Relaxed structures from a DFT study of the etch step (*Ge)(*GeF)(*Si)SiF + F(g) → (*Ge)(*GeF)SiF2 + *Si• (F• breaking the Si-Si back bond) on Si0.5Ge0.5(100)-(2×1), with one F on each dimer atom

They can include metastable forms and reference structures, such as a clean host or a free molecule. Learned potentials proposed many of the starting structures, and made any amorphous part.

A slab (F9Ge28H16Si28, net moment 1 μB), relaxed in r2SCAN+rVV10 with the first 32 atoms held:
81
Lattice="11.0667 0 0 0 11.0667 0 0 0 25" pbc="T T F"
H 3.598 0.842 6.015
H 9.121 0.841 6.005
H 4.704 1.916 6.021
H 10.257 1.954 6.036
H 0.807 3.582 6.037
H 6.372 3.599 6.016
H 1.93 4.685 6.029
H 7.483 4.721 6.046
H 9.133 6.326 6.044
H 3.584 6.371 6
H 4.724 7.489 6.036
H 10.237 7.505 6.044
H 0.831 9.102 6.049
H 6.342 9.119 6.042
H 1.928 10.234 6.016
H 7.467 10.225 6.018
Ge 2.767 0 6.959
Ge 8.3 0 6.959
Si 0 2.767 6.959
Ge 5.533 2.767 6.959
Ge 2.767 5.533 6.959
Si 8.3 5.533 6.959
Si 0 8.3 6.959
Si 5.533 8.3 6.959
Si 1.383 1.383 8.343
Ge 6.917 1.383 8.343
Si 4.15 4.15 8.343
Ge 9.683 4.15 8.343
Si 1.383 6.917 8.343
Si 6.917 6.917 8.343
Ge 4.15 9.683 8.343
Ge 9.683 9.683 8.343
Si 2.725 2.813 9.673
Si 0.046 5.516 9.698
Ge 5.531 5.53 9.727
Ge 2.753 8.281 9.735
Si 8.264 8.305 9.691
Si 5.544 11.052 9.713
Ge 11.061 0.038 9.768
Ge 8.328 2.744 9.783
Ge 4.12 1.397 10.99
Ge 9.672 6.892 11.012
Si 1.359 4.138 11.121
Si 6.931 4.157 11.072
Si 1.415 9.695 11.077
Si 9.71 1.399 11.219
Ge 4.148 6.923 11.213
Ge 6.904 9.665 11.154
Si 2.773 0.008 12.374
Ge 5.533 2.777 12.395
Si 8.269 5.539 12.382
Ge 11.053 8.339 12.392
Si 0.028 2.775 12.551
Ge 2.694 5.515 12.597
Si 5.531 8.308 12.614
Ge 8.335 11.056 12.609
Si 1.426 1.318 13.81
Ge 9.651 4.225 13.848
Si 6.948 6.851 13.843
Si 4.104 9.771 13.823
Si 9.771 9.636 13.93
Ge 6.833 1.398 13.951
Ge 4.199 4.118 13.956
Ge 1.605 6.658 14.52
Si 4.999 0.433 15.127
Ge 3.263 2.183 15.107
Ge 7.753 3.335 15.111
Si 6.025 5.104 15.131
Ge 8.8 7.771 15.075
Ge 2.262 8.95 15.129
Si 0.481 10.641 15.076
Si 10.477 5.983 15.238
F 2.622 5.778 15.708
F 0.115 0.012 16.562
F 5.372 0.001 16.611
F 5.7 5.531 16.626
F 2.756 2.53 16.732
F 8.231 2.948 16.739
F 8.3 8.217 16.684
F 10.564 5.516 16.757
F 2.785 8.853 16.791

A slab (F9Ge28H16Si28, net moment 1 μB), relaxed in r2SCAN+rVV10 with the first 32 atoms held:
81
Lattice="11.0667 0 0 0 11.0667 0 0 0 25" pbc="T T F"
H 3.598 0.842 6.015
H 9.121 0.841 6.006
H 4.704 1.916 6.021
H 10.257 1.954 6.036
H 0.807 3.582 6.037
H 6.372 3.599 6.017
H 1.93 4.685 6.029
H 7.483 4.721 6.046
H 9.133 6.326 6.044
H 3.584 6.371 6
H 4.724 7.488 6.036
H 10.237 7.505 6.044
H 0.831 9.102 6.049
H 6.342 9.119 6.042
H 1.928 10.234 6.017
H 7.467 10.225 6.018
Ge 2.767 0 6.959
Ge 8.3 0 6.959
Si 0 2.767 6.959
Ge 5.533 2.767 6.959
Ge 2.767 5.533 6.959
Si 8.3 5.533 6.959
Si 0 8.3 6.959
Si 5.533 8.3 6.959
Si 1.383 1.383 8.343
Ge 6.917 1.383 8.343
Si 4.15 4.15 8.343
Ge 9.683 4.15 8.343
Si 1.383 6.917 8.343
Si 6.917 6.917 8.343
Ge 4.15 9.683 8.343
Ge 9.683 9.683 8.343
Si 2.732 2.805 9.679
Si 0.061 5.511 9.709
Ge 5.535 5.528 9.723
Ge 2.747 8.278 9.737
Si 8.264 8.296 9.684
Si 5.537 11.065 9.714
Ge 0 0.04 9.764
Ge 8.324 2.742 9.783
Ge 4.123 1.404 11.019
Ge 9.671 6.899 10.994
Si 1.39 4.13 11.141
Si 6.925 4.151 11.072
Si 1.395 9.691 11.067
Ge 6.91 9.677 11.13
Si 9.706 1.4 11.212
Ge 4.158 6.921 11.205
Ge 5.548 2.786 12.436
Si 8.266 5.537 12.365
Ge 11.056 8.314 12.399
Si 2.761 11.055 12.37
Si 0.025 2.772 12.548
Ge 2.755 5.502 12.636
Si 5.527 8.33 12.588
Ge 8.334 11.047 12.605
Si 6.989 6.912 13.749
Si 1.395 1.283 13.795
Ge 9.654 4.241 13.843
Si 4.104 9.766 13.833
Si 9.755 9.629 13.914
Ge 6.846 1.372 13.957
Ge 4.239 4.113 14.024
Ge 1.299 6.953 13.963
Si 4.991 0.431 15.138
Ge 3.22 2.146 15.082
Ge 8.779 7.768 15.084
Ge 2.245 8.898 15.083
Si 0.469 10.614 15.083
Ge 7.888 3.216 15.17
Si 10.524 6.034 15.155
Si 5.878 4.471 15.769
F 6.004 5.898 16.449
F 0.117 11.051 16.573
F 5.35 11.064 16.626
F 2.636 2.519 16.68
F 8.592 2.647 16.663
F 10.849 5.608 16.654
F 8.287 8.22 16.691
F 2.712 8.525 16.72
F 5.35 3.516 16.932

A slab (F9Ge28H16Si28, net moment 1 μB), relaxed in r2SCAN+rVV10 with the first 32 atoms held:
81
Lattice="11.0667 0 0 0 11.0667 0 0 0 25" pbc="T T F"
H 3.598 0.842 6.015
H 9.121 0.841 6.005
H 4.704 1.916 6.021
H 10.257 1.954 6.036
H 0.807 3.582 6.037
H 6.372 3.599 6.016
H 1.93 4.685 6.029
H 7.483 4.721 6.046
H 9.133 6.326 6.044
H 3.584 6.371 6
H 4.724 7.489 6.036
H 10.237 7.505 6.044
H 0.831 9.102 6.049
H 6.342 9.119 6.042
H 1.928 10.234 6.016
H 7.467 10.225 6.018
Ge 2.767 0 6.959
Ge 8.3 0 6.959
Si 0 2.767 6.959
Ge 5.533 2.767 6.959
Ge 2.767 5.533 6.959
Si 8.3 5.533 6.959
Si 0 8.3 6.959
Si 5.533 8.3 6.959
Si 1.383 1.383 8.343
Ge 6.917 1.383 8.343
Si 4.15 4.15 8.343
Ge 9.683 4.15 8.343
Si 1.383 6.917 8.343
Si 6.917 6.917 8.343
Ge 4.15 9.683 8.343
Ge 9.683 9.683 8.343
Si 5.537 -0.001 9.714
Si 2.732 2.805 9.679
Si 0.061 5.511 9.709
Ge 5.535 5.528 9.723
Ge 2.747 8.278 9.737
Si 8.263 8.297 9.684
Ge 0 0.041 9.764
Ge 8.324 2.743 9.782
Ge 4.123 1.404 11.019
Ge 9.671 6.899 10.993
Si 1.39 4.13 11.141
Si 6.925 4.151 11.072
Si 1.395 9.692 11.066
Ge 6.91 9.678 11.13
Si 9.706 1.401 11.211
Ge 4.158 6.921 11.205
Ge 5.547 2.786 12.437
Si 8.266 5.537 12.365
Ge 11.056 8.315 12.397
Si 2.761 11.055 12.37
Si 0.025 2.772 12.548
Ge 2.755 5.503 12.636
Si 5.527 8.329 12.588
Ge 8.334 11.049 12.604
Si 6.986 6.908 13.749
Si 1.395 1.283 13.795
Ge 9.654 4.242 13.843
Si 4.104 9.766 13.832
Si 9.754 9.629 13.913
Ge 6.845 1.372 13.957
Ge 4.239 4.114 14.024
Ge 1.297 6.954 13.962
Si 4.991 0.431 15.138
Ge 3.22 2.146 15.083
Ge 8.776 7.767 15.083
Ge 2.246 8.898 15.082
Si 0.469 10.613 15.084
Ge 7.888 3.217 15.17
Si 10.523 6.035 15.155
Si 5.877 4.471 15.77
F 6.006 5.898 16.45
F 0.117 11.048 16.573
F 5.349 11.062 16.625
F 2.636 2.515 16.682
F 8.592 2.642 16.66
F 10.848 5.61 16.654
F 8.286 8.222 16.689
F 2.714 8.523 16.719
F 5.349 3.518 16.933
